* samarium molybdenum ruthenium silicide SmMoRuSi2 (I-4m2, no. 119), (112) facet: DFT (PBEsol) specific surface energy 1.8 J m⁻²